DFT results

We ran DFT (r2SCAN) on Zr3TlP2S2 (R-3m, #166) and found that its magnetic moment per atom is 0.00 Bohr magnetons per atom.
When Mn10RhPd33I2 (Amm2) is calculated with DFT (r2SCAN) (remark: the magnetic order is undecided), the magnetic moment per atom is 0.24 Bohr magnetons per atom.
We ran DFT (r2SCAN) on RuTeS (Pbca, #61) and found that its magnetic moment per atom is 0.00 Bohr magnetons per atom.
When Ag2TiNbSe4 (Cm, #8) is calculated with r2SCAN+rVV10 (remark: the magnetic order is undecided), the magnetic moment per atom is 0.13 Bohr magnetons per atom.
When Li2Mg3SnP4 (I-42m, #121) is calculated with HSEsol, the magnetic moment per atom is 0.00 Bohr magnetons per atom.
We ran r2SCAN+rVV10 on La2IrSi3 (Fddd, #70) and found that its magnetic moment per atom is 0.00 Bohr magnetons per atom.
We ran DFT (r2SCAN) on La2Lu3YMoSb2 (Pmm2, #25) and found that its magnetic moment per atom is 0.20 Bohr magnetons per atom.
We ran DFT (r2SCAN) on CuZn3S4 (I-42m, #121) and found that its magnetic moment per atom is 0.00 Bohr magnetons per atom.
We ran DFT (r2SCAN) on LuMnSi2 (C2/m, #12) and found that its magnetic moment per atom is 0.00 Bohr magnetons per atom.
When Mo7Si16PO48 (P1) is calculated with r2SCAN+U (remark: the magnetic order is undecided), the magnetic moment per atom is 0.01 Bohr magnetons per atom.
We ran rev-vdW-DF2 on Bi3Se4 (R-3m, #166) and found that its magnetic moment per atom is 0.00 Bohr magnetons per atom.
We ran DFT (r2SCAN) on Ti11Mo5N15 (I4mm) and found that its magnetic moment per atom is 0.00 Bohr magnetons per atom.
When InZr2CS2 (P-3m1) is calculated with DFT (r2SCAN), the magnetic moment per atom is 0.00 Bohr magnetons per atom.
When Zn6Ni23FeO30 (Cm, #8) is calculated with r2SCAN+U, the magnetic moment per atom is 0.10 Bohr magnetons per atom.
We ran DFT (PBEsol) on K3Na3Sb2O8 (P2, #3) and found that its magnetic moment per atom is 0.00 Bohr magnetons per atom.
When NaY2Al7C7 (R3m, #160) is calculated with DFT (r2SCAN), the magnetic moment per atom is 0.00 Bohr magnetons per atom.
We ran hybrid DFT (HSE06) on Na2ZnGeO4 (I-4) and found that its magnetic moment per atom is 0.00 Bohr magnetons per atom.
We ran DFT (r2SCAN) on Cs4TeO5 (C2, #5) and found that its magnetic moment per atom is 0.00 Bohr magnetons per atom.
We ran r2SCAN+rVV10 on Na4TiTeSe3 (P2_1, #4) and found that its magnetic moment per atom is 0.00 Bohr magnetons per atom.
When LaTa2O6 (R32, #155) is calculated with DFT (r2SCAN), the magnetic moment per atom is 0.00 Bohr magnetons per atom.
We ran r2SCAN+rVV10 on CuAu-type CuInTe2 and found that its magnetic moment per atom is 0.00 Bohr magnetons per atom.
When CsLiGa2Te2Se2 (P21/m) is calculated with r2SCAN+rVV10, the magnetic moment per atom is 0.00 Bohr magnetons per atom.
When BeSiAs2 (Pmc21) is calculated with hybrid DFT (HSE06), the magnetic moment per atom is 0.00 Bohr magnetons per atom.
We ran DFT-LDA on Pd5Hg (C2/m, #12) and found that its magnetic moment per atom is 0.00 Bohr magnetons per atom.
When Ta5H4S2 (I4/mmm, #139) is calculated with DFT (r2SCAN), the magnetic moment per atom is 0.00 Bohr magnetons per atom.
When Al2Ge2O7 (C2/c, #15) is calculated with DFT (r2SCAN), the magnetic moment per atom is 0.00 Bohr magnetons per atom.
When Ga2Mo3O12 (Pbcn, #60) is calculated with hybrid DFT (HSE06), the magnetic moment per atom is 0.00 Bohr magnetons per atom.
We ran DFT (r2SCAN) on NdAcON (P4/mmm, #123) (remark: 4f moments left out) and found that its magnetic moment per atom is 0.00 Bohr magnetons per atom.
We ran DFT (r2SCAN) on ErPt2 (Fd-3m, #227) (remark: 4f moments left out) and found that its magnetic moment per atom is 0.00 Bohr magnetons per atom. In the lab, ErPt2 (Fd-3m) shows a saturation moment per atom of 2.49 μB.
We ran DFT (r2SCAN) on Li2AlNbO4 (P6_3/mmc, #194) and found that its magnetic moment per atom is 0.00 Bohr magnetons per atom.
We ran hybrid DFT (HSE06) on MgBeSi2P4 (Pc, #7) and found that its magnetic moment per atom is 0.00 Bohr magnetons per atom.
We ran DFT (r2SCAN) on Zr3Ni6Si2 (Im-3m, #229) (remark: the magnetic order is undecided) and found that its magnetic moment per atom is 0.08 Bohr magnetons per atom.